First-principles data

We ran an optimally tuned hybrid (PBE-based) on orthorhombic lithium hydrosulfide (#40) and found that its computed difference between the minimum direct gap and the fundamental gap with the optimally tuned hybrid functional is 0.00 eV, its tuned short-range exact-exchange mixing parameter is 47.1 % and its quadratic spread of the Wannier function used to tune the functional is 1.67 Å².
We ran PBE on Fe3CoN (Pm-3m) and found that its theoretical density is 7.47 g/cm³, its energy above the convex hull of competing phases is 67 meV atom⁻¹, its atomization energy per atom is 5.03 eV/atom and its DOS(E$_F$) is 1.05 per eV per atom.